Calculated properties

Ba7B4Se13 (No. 15) by HSE06 hybrid DFT -> calculated band gap Eg 2.9 eV